Simulation summary

Q: What does HSE06 give for Ba₂TiSnO₆ (barium titanium tin oxide) [P4/mmm]?
A: The calculated E_gap is 3.91 eV.